Computed values

With DFT (PBE), we obtain for KCu2VSe4 (space group Ama2) (-2% biaxial strain in the (100) plane) a maximum distance from Se to its first-shell neighbors of 2.426 Å and a relative change in the (100) interplanar spacing of 1.521 %.